{"compound": "IrPtAl2", "space_group": "P4/mmm", "method": "optB88-vdW", "bulk modulus B [GPa]": 208}
{"compound": "CsK2In2I5", "space_group": "C2/m", "method": "r²SCAN", "longitudinal sound velocity vl (polycrystalline) [km s⁻¹]": 2.272, "polycrystalline shear wave velocity [km s⁻¹]": 1.195, "Debye temperature from elastic constants [K]": 110.6}
{"compound": "Au8Mn3Cu", "space_group": "C2/m", "method": "GGA-PBEsol", "atomic volume [A^3/atom]": 15.8}
{"compound": "hexagonal diamond Si", "space_group": "P63/mmc", "system": "+2% biaxial strain in the (11-20) plane, other dimensions held", "method": "GW (G0W0 from r²SCAN)", "calculated smallest direct gap [eV]": 1.669, "observed": "unstrained Si (Fd-3m): smallest direct gap 3.5 eV (approximate value)"}
{"compound": "MgSrZnN2", "space_group": "I4mm", "method": "r²SCAN", "calculated smallest direct gap [eV]": 0.530}
{"compound": "MgHf3C4", "space_group": "Pm-3m", "method": "SCAN", "calculated band gap Eg [eV]": 0.00}
{"compound": "NbRh3", "space_group": "Pm-3m", "method": "GW (G0W0 from PBE)", "calculated band gap Eg [eV]": 0.00}
{"compound": "In4GaAsBi4", "space_group": "Imm2", "method": "PET-OMat-S (machine-learned potential)", "remark": "without LO-TO splitting", "highest phonon wavenumber at q = 0 (without LO–TO splitting) [cm^-1]": 173}
{"compound": "2H-tungsten(IV) selenide", "space_group": "P63/mmc", "system": "+2.25% shear, axes [1-100] and [11-20]", "method": "SevenNet-l3i5+D3(BJ) (machine-learned potential)", "E_strain [meV per atom]": 1.322, "shear stress τ [GPa]": 0.953}
{"compound": "ScHfN", "space_group": "P-6m2", "method": "HSE", "atomic volume [A^3/atom]": 15.5}
{"compound": "cubic columbium carbide", "system": "+2% equibiaxial strain in (110), other strain components zero", "method": "HSE", "density of states within about 0.2 eV of the Fermi energy [states/eV per atom]": 0.308, "⟨vF⟩ [10⁵ m/s]": 9.663, "E_strain [meV per atom]": 20.38, "mean in-plane stress (negative in compression) [GPa]": 14.33}
{"compound": "Ba2Y2O5", "space_group": "C2/m", "method": "r²SCAN+D3(BJ)-ATM", "mh* (harmonic average over directions) [m0]": 1.365}
{"compound": "K2Pb2S3", "space_group": "C2/m", "method": "evGW@r²SCAN", "calculated band gap Eg [eV]": 2.37}
{"compound": "W2Mo2Si7Ge", "space_group": "I4mm", "system": "at 1.5 GPa", "method": "r²SCAN+SOC", "density of states within about 0.4 eV of the Fermi energy [states/eV per atom]": 0.106}
{"compound": "SrLaAl2Si2", "space_group": "P-3m1", "method": "PET-OMAD-S (machine-learned potential)", "elastic constant C44 [GPa]": 46.24, "νH": 0.236, "longitudinal sound velocity vl (polycrystalline) [km s⁻¹]": 5.309, "polycrystalline shear wave velocity [km s⁻¹]": 3.119, "Debye temperature from elastic constants [K]": 360.9}
{"compound": "LiBaN", "space_group": "P42/mmc", "method": "DFT-LDA", "atomic volume [A^3/atom]": 19.5}